DFT results

[DFT (PBEsol)] YAu₃As₂ [C2/m]: formation energy = -0.4 eV/atom
[PET-OMat-S (machine-learned potential)] CuAgSn [R3̄m]: formation energy = 0.1 eV/atom
[hybrid DFT (HSE06)] CoNiSn₂ [P2₁/m]: formation energy = 0.2 eV/atom
[WC] Sr₂BiTaO₆ [Fm3̄m] (remark: doubtful: it includes the strain energy of another functional's geometry): formation energy = -2.5 eV/atom
[DFT (PBEsol)] CuCdSn₄O₆ [Pm] (remark: doubtful): formation energy = -1.1 eV/atom
[r2SCAN+rVV10] TaCu [Cmcm] (remark: doubtful: it includes the strain energy of another functional's geometry): formation energy = 0.1 eV/atom
[PET-OMat-S (machine-learned potential)] Sc4SiPS2 [Cccm]: formation energy = -1.5 eV/atom
[SevenNet-l3i5 (machine-learned potential)] Cr₄Co₈Sn₃Si [R3̄m]: formation energy = -0.1 eV/atom
[hybrid DFT (HSE06)] MgGeTl₂In₂O₈ [Cm]: formation energy = -1.4 eV/atom
[AM05] Ti2MnRh2CuGa2 [P-4m2] (remark: doubtful: it includes the strain energy of another functional's geometry): formation energy = -0.6 eV/atom
[hybrid DFT (HSE06)] Ti₂PdRh₅ [I4/mmm] (remark: doubtful: it includes the strain energy of another functional's geometry): formation energy = -0.8 eV/atom
[hybrid DFT (HSE06)] La₄Au₃Li [Pmm2]: formation energy = -0.6 eV/atom
[DFT (PBEsol)] Cd6TeSe5 [P1]: formation energy = -0.4 eV/atom
[DFT (PBEsol)] CuInSeS [C2], P1 order with 50% unlike pairs: formation energy = -0.4 eV/atom
[DFT-LDA] V₃CrC₄ [P4/mmm] (remark: doubtful: it includes the strain energy of another functional's geometry): formation energy = -0.4 eV/atom
[MACE-MPA-0 (machine-learned potential)] Cr4Mn3Ru [Pmmm]: formation energy = 0.1 eV/atom
[PET-OMat-S (machine-learned potential)] WMo₃VC₅ [Amm2]: formation energy = -0.2 eV/atom
[DFT (PBEsol)] Sr₂AgBi [Pm3̄m]: formation energy = -0.6 eV/atom
[MACE-MPA-0 (machine-learned potential)] PtIr₂Ge₄ [R3̄m]: formation energy = -0.3 eV/atom
[AM05] HfNb₃Co₈Cu₄ [Pm3̄m] (remark: doubtful: it includes the strain energy of another functional's geometry): formation energy = -0.1 eV/atom
[OFR2] Mg₃Y₃PtCu₂ [P6̄2m]: formation energy = -0.4 eV/atom
[vdW-DF-cx] 1T-PtS₂ [P3̄m1]: formation energy = -0.6 eV/atom; vs expt.: formation enthalpy -26.64 kcal/mol (298 K)
[hybrid DFT (HSE06)] Rh₆AgAuZn₄ [I4/mmm] (remark: doubtful: it includes the strain energy of another functional's geometry): formation energy = -0.2 eV/atom
[DFT (PBEsol)] CaSrCrSnO₆ [F4̄3m]: formation energy = -2.3 eV/atom
[DFT (PBEsol)] La₆GaPb₂ [Amm2] (remark: doubtful: it relaxed to a cell whose proportions differ from the given one's by over 8%): formation energy = -0.5 eV/atom
[RPA@r2SCAN] TaZrInAl [P4mm]: formation energy = -0.2 eV/atom
[PET-OMat-S (machine-learned potential)] TiGe [P2₁3]: formation energy = -0.5 eV/atom
[DFT (PBEsol)] HfTi₂Ga₄ [Immm]: formation energy = -0.5 eV/atom
[DFT (r2SCAN)] Cs2MgH4 [I4/mmm]: formation energy = -0.3 eV/atom
[SevenNet-l3i5 (machine-learned potential)] BaCaScTiO₆ [F4̄3m]: formation energy = -2.9 eV/atom
[LAK] HfZr₂S₆ [P3̄1m] (remark: doubtful: it includes the strain energy of another functional's geometry): formation energy = -1.8 eV/atom
[PET-OMat-S (machine-learned potential)] MnNi₅Al [P4/mmm] (remark: not the ground state): formation energy = -0.1 eV/atom